At the r2SCAN with semicore states level, a Zn atom (bonded to 4 O at 1.97 to 2.02 Å) in amorphous InGaZnO4 with a low mass density of 5.53 g cm⁻³ (no defects, quench #8) (remark: such values missed their lab check; a learned potential made the glass) shows a ⁶⁷Zn C_Q of -19.0 MHz.

At the LAK on r2SCAN geometries level, a Zn atom (bonded to 4 O; 3.52 Å from the defect) at an O vacancy holding one H (charge -1; as H on metal; the missing O was bonded to 1 In and 2 Ga; nearest metals Ga at 2.0 Å, In at 2.1 Å, Ga at 2.2 Å, Ga at 2.6 Å and Ga at 3.4 Å) in amorphous In-Ga-Zn-O (In:Ga:Zn = 2:3:1) (remark: such values missed their lab check; a learned potential made the glass; it may ionize in a larger cell; metals trap two of the electrons, and in HSE06 such forms are almost never as stable as charge +1) shows a ⁶⁷Zn C_Q of -33.2 MHz.

At the LAK on r2SCAN geometries level, a Zn atom (bonded to 4 O; 2.74 Å from the defect) at interstitial H (charge -1; as a hydroxyl; nearest metals In at 2.6 Å, In at 2.6 Å, Zn at 2.7 Å, In at 2.7 Å and Zn at 2.7 Å) in amorphous In-Zn mixed oxide with a molar In-to-Zn ratio of 1:1 (remark: such values missed their lab check; a learned potential made the glass; the structure isn't a minimum in HSE06; it may ionize in a larger cell; metals trap two of the electrons, and in HSE06 such forms are almost never as stable as charge +1; includes a lasting rearrangement of the glass) shows a ⁶⁷Zn C_Q of 19.4 MHz.

At the r²SCAN level, a Zn atom (bonded to 4 O at 1.94 to 2.07 Å) in amorphous In-Zn mixed oxide with a molar In-to-Zn ratio of 1:3 (no defects, quench #3) (remark: such values missed their lab check; a learned potential made the glass; the sign means little, as η is near 1) shows a ⁶⁷Zn C_Q of -21.0 MHz and an asymmetry parameter η of the electric field gradient tensor of 0.98.

At the r²SCAN level, a Zn atom (bonded to 4 O at 1.93 to 2.09 Å) in amorphous In-Ga-Zn-O (In:Ga:Zn = 1:3:2) (no defects, quench #1) (remark: such values missed their lab check; a learned potential made the glass; the sign means little, as η is near 1) shows a ⁶⁷Zn C_Q of 19.2 MHz and an asymmetry parameter η of the electric field gradient tensor of 0.91.

According to LAK on r2SCAN geometries, a Zn atom (neighbours O at 1.92, 1.98 and 2.02 Å; H at 1.60 Å; nearest metal In at 2.85 Å; 1.6 Å from the defect) at interstitial H (charge -1; as H on metal; nearest metals Zn at 1.6 Å, In at 2.3 Å, In at 2.5 Å, Zn at 2.8 Å and In at 3.1 Å) in amorphous In-Zn oxide (In:Zn = 1:2) (remark: such values missed their lab check; a learned potential made the glass; the structure isn't a minimum in HSE06; usually not the lowest form at this charge; includes a lasting rearrangement of the glass) has a ⁶⁷Zn C_Q of -18.1 MHz and an asymmetry parameter η of the electric field gradient tensor of 0.46.

At the LAK on r2SCAN geometries level, a Zn atom (bonded to 4 O; 3.67 Å from the defect) at an O vacancy (charge +2; the missing O was bonded to 1 In and 3 Zn; nearest metals In at 2.1 Å, Zn at 2.3 Å, Zn at 2.5 Å, Zn at 2.8 Å and Ga at 3.4 Å) in amorphous In-Ga-Zn-O (In:Ga:Zn = 1:1:2) (remark: such values missed their lab check; a learned potential made the glass) shows a ⁶⁷Zn C_Q of -27.3 MHz.

At the LAK on r2SCAN geometries level, a Zn atom (neighbours O at 1.95, 1.96 and 1.97 Å; H at 1.64 Å; nearest metal Zn at 2.77 Å; 1.64 Å from the defect) at interstitial H (charge -1; as H on metal; nearest metals Zn at 1.6 Å, Zn at 1.7 Å, Ga at 2.3 Å, Zn at 2.9 Å and Zn at 3.0 Å) in amorphous In-Ga-Zn oxide (In:Ga:Zn = 1:3:6) (remark: such values missed their lab check; a learned potential made the glass; usually not the lowest form at this charge) shows a ⁶⁷Zn C_Q of 19.3 MHz and an asymmetry parameter η of the electric field gradient tensor of 0.35.